At the HSE06 level, dipotassium diselenide (Immm) shows a theoretical Eg of 2.00 eV.

At the HSE06 level, As2 Ga5 N2 P1 (Cm) shows a theoretical Eg of 0.85 eV.

According to HSE06, Ag1 Au1 Sn4 (P4/mmm) has a theoretical Eg of 0.00 eV.

At the HISS level, Mo3 N4 V1 (P-6m2) (+1.2% [0001]/[1-100] shear strain) shows a theoretical Eg of 0.00 eV.